Calculated properties

Within r²SCAN+rVV10, LiNpI₆ (P-31m, no. 162) is found to have a formation enthalpy of -0.96 eV/atom.

Within DFT-r2SCAN, Lu2CrH6 (Fm-3m) is found to have a formation enthalpy of -0.54 eV/atom.

La₂CuZn₇ (P-4m2, no. 115) was studied in DFT-r2SCAN, where its formation enthalpy equals -0.33 eV/atom.

Within DFT-r2SCAN, ScHf (P-6m2, no. 187) is found to have a formation enthalpy of 0.04 eV/atom.

Within r²SCAN+rVV10, C₁₂H₁₄N₄O₅ (P-1, no. 2) is found to have a formation enthalpy of -0.38 eV/atom.

Rb₃TbY₂Te₆ (C2/m, no. 12) was studied in r²SCAN+rVV10, where its formation enthalpy equals -1.66 eV/atom.

Within r²SCAN+rVV10, RbYbSiS₄ (P2₁2₁2₁, no. 19) is found to have a formation enthalpy of -1.53 eV/atom.

Within r²SCAN+rVV10, C₂₂H₂₂Ag₂N₈O₆S₂ (P-1, no. 2) is found to have a formation enthalpy of -0.21 eV/atom.

Within DFT-r2SCAN, CaMgRh (Pnma, no. 62) is found to have a formation enthalpy of -0.40 eV/atom.

Within DFT-r2SCAN, ScAgAs₂ (P4/nmm, no. 129) is found to have a formation enthalpy of -0.68 eV/atom.

SmFeB₄ (Pbam, no. 55) was studied in DFT-r2SCAN, where its formation enthalpy equals -0.52 eV/atom.

Within r²SCAN+U, NaLaFeO₄ (I4mm, no. 107) is found to have a formation enthalpy of -2.37 eV/atom.

La₂OCl₃ (C2/m, no. 12) was studied in r²SCAN+rVV10, where its formation enthalpy equals -3.05 eV/atom.

Within DFT-r2SCAN, FeRh2 (I41/amd) is found to have a formation enthalpy of -0.10 eV/atom.

Within DFT-r2SCAN, TiRhIrGa (I-4m2, no. 119) is found to have a formation enthalpy of -0.92 eV/atom.

Within r²SCAN+rVV10, Na2InSn2Cl7 (Imm2) is found to have a formation enthalpy of -1.43 eV/atom.

Within DFT-r2SCAN, Sc₃Mg₂Ni₂ (Cmmm, no. 65) is found to have a formation enthalpy of -0.25 eV/atom.

Within DFT-r2SCAN, LaMgSi₃ (Cmcm, no. 63) is found to have a formation enthalpy of -0.40 eV/atom.

Within DFT-r2SCAN, La3RuAu (Pnma) is found to have a formation enthalpy of -0.56 eV/atom.

SrCaAg4In2 (R-3m) was studied in DFT-r2SCAN, where its formation enthalpy equals -0.29 eV/atom.

K₃U₂VTe₆ (C2/m, no. 12) was studied in r²SCAN+rVV10, where its formation enthalpy equals -1.12 eV/atom.

Sc₄Pt₂AgZn (R-3m, no. 166) was studied in DFT-r2SCAN, where its formation enthalpy equals -0.85 eV/atom.

Within DFT-r2SCAN, Sr₃Al₄ (Cmcm, no. 63) is found to have a formation enthalpy of -0.20 eV/atom.

Within DFT-r2SCAN, Ba₅Au (P4/mmm, no. 123) is found to have a formation enthalpy of -0.26 eV/atom.

Within DFT-r2SCAN, LaNiAs (P-6m2, no. 187) is found to have a formation enthalpy of -1.17 eV/atom.

Within DFT-r2SCAN, Ba₂Pt₄In₃Sb (P-4m2, no. 115) is found to have a formation enthalpy of -0.83 eV/atom.

Within DFT-r2SCAN, Hf₂Pd₂Ga₃ (C2/m, no. 12) is found to have a formation enthalpy of -0.61 eV/atom.

VMn2Ru3 (P4/mmm) was studied in DFT-r2SCAN, where its formation enthalpy equals -0.25 eV/atom.

Within DFT-r2SCAN, Cs2Rh3O6 (C2/m) is found to have a formation enthalpy of -1.12 eV/atom.

BaAg₂Sn (R-3m, no. 166) was studied in DFT-r2SCAN, where its formation enthalpy equals -0.36 eV/atom.

Tl3NdBi2S6 (C2/m) was studied in r²SCAN+rVV10, where its formation enthalpy equals -0.90 eV/atom.

Within DFT-r2SCAN, YRh4In (F-43m) is found to have a formation enthalpy of -0.52 eV/atom.